Q: What does optB88-vdW//rev-vdW-DF2 give for the reaction Ru(acac)2(CO)* → Ru(acac)2* + CO* on Ru(0001) (acac: acetylacetonate) (remark: the same calculation in rev-vdW-DF2 missed its lab check)?
A: The Ea from the adsorbed reactant is 0.37 eV.

Q: What does RPBE//rev-vdW-DF2 give for *MoO2I2 → *MoOI2 + *O over Mo(110) (remark: it probably has a faster way to split)?
A: The Ea from the adsorbed reactant is 0.38 eV and the Ea,app (from the gas-phase reactant) is -3.64 eV.